Calculated properties

beta-Si3N4 (P63/m, No. 176), Hf-Ge pair (Hf_Si–Ge_Si), charge -1, spin 1/2, about C1 symmetry, nucleus: Si with 4 N at 1.72 to 1.74 Å, 4.61 Å from the atom with the most spin; DD-PBE0 on HSE06 geometries (remark: this charge is never the stable one); site spin magnetisation (Voronoi-cell integration) 0.020 electrons